First-principles data

Calculations on the (11-20) surface of Sc6CoSb2 in P-62m (ending in Sc over 2 Sc and, on the other side, ending in 2 Sc over CoSb2) with r²SCAN yield a mean surface energy γ of 1.12 J/m2 and an average tensile surface stress (τ_11 + τ_22)/2 of 0.9 N/m.
With r²SCAN, we obtain for orthorhombic Ca2 Ga2 O5(110) surface in Ima2 (top layer a half-occupied layer of Ga, then CaO) a mean surface energy γ of 1.28 J/m2 and an average tensile surface stress (τ_11 + τ_22)/2 of 0.8 N/m.
With r²SCAN, we obtain for monoclinic Ag2 Cd1 S2 Se2 Si1(001) surface in C2 (top layer a half-occupied layer of Cd, then Se) a mean surface energy γ of 0.41 J/m2 and an average tensile surface stress (τ_11 + τ_22)/2 of 0.0 N/m.
Calculations on the (11-20) surface of CoGaCr2O6 in R3 (ending in O over 2 O) with r²SCAN+U yield a mean surface energy γ of 1.72 J/m2, a filled surface-state position with respect to the VB maximum of 0.53 eV, a surface LUMO depth below the bulk conduction band minimum of 0.58 eV and an average tensile surface stress (τ_11 + τ_22)/2 of 0.6 N/m.
With r²SCAN+rVV10, we obtain for rhombohedral As1 Ge3 Te4 Y8(011̄2) surface in R3̄m (top layer 2 Y, then GeAsTe₂ and, on the other side, top layer 2 Y, then Ge₂Te₂) a mean surface energy γ of 0.82 J/m2 and an average tensile surface stress (τ_11 + τ_22)/2 of 1.2 N/m.
Calculations on monoclinic Ca3 O12 Ti4 Y1(100) surface in Pm (top layer 2 O, then O, CaYTi₂, O, 2 O, 2 O and O and, on the other side, top layer 2 O, then O) with r²SCAN yield a mean surface energy γ of 1.35 J/m2 and an average tensile surface stress (τ_11 + τ_22)/2 of 2.1 N/m.
With r²SCAN+U, we obtain for the (110) surface of MnV2O4 in I41/a (ending in half a plane of Mn over 2 O) a mean surface energy γ of 1.46 J/m2, a filled surface-state position with respect to the VB maximum of 0.22 eV, a surface LUMO depth below the bulk conduction band minimum of 0.10 eV and an average tensile surface stress (τ_11 + τ_22)/2 of 0.7 N/m.
With r²SCAN, we obtain for orthorhombic Ce1 S3 Yb1(001) surface in Cmcm (top layer CeS, then S and, on the other side, top layer S, then Yb) a mean surface energy γ of 0.79 J/m2 and an average tensile surface stress (τ_11 + τ_22)/2 of -0.8 N/m.
Calculations on the (111) surface of RuGa3 in P42/mnm (ending in 2 Ga over Ru and, on the other side, ending in Ga over 2 Ga) with r²SCAN yield a mean surface energy γ of 1.38 J/m2 and an average tensile surface stress (τ_11 + τ_22)/2 of 1.3 N/m.
With r²SCAN, we obtain for the (01-1) surface of V3S5 in P1 (ending in half a plane of V over 5 S) a mean surface energy γ of 0.55 J/m2 and an average tensile surface stress (τ_11 + τ_22)/2 of -0.3 N/m.
Calculations on orthorhombic Ga1 O1 Y3(001) surface in Cmcm (top layer Y, then O and, on the other side, top layer YGa, then Y) with r²SCAN yield a mean surface energy γ of 1.29 J/m2 and an average tensile surface stress (τ_11 + τ_22)/2 of 1.6 N/m.
Calculations on the (01-12) surface of Y2Mg17 in R-3m (ending in 3 Mg over 3 Mg and 3 Mg and, on the other side, ending in 3 Mg over 3 Mg and Y) with r²SCAN yield a mean surface energy γ of 0.89 J/m2 and an average tensile surface stress (τ_11 + τ_22)/2 of 0.4 N/m.